unsupported 5-cation-layer (111) slab cleaved from ferroelectric o-ZrO2 (Pca21), polar direction c, strained -1.5% along both in-plane directions, no surface passivation
functional: r2SCAN+rVV10
remark: not checked against measurements; includes the effect of the field from its faces' net charge; it may have no barrier to the lower form; only metastable
energy above the lowest structure found for this film: 30 meV per cation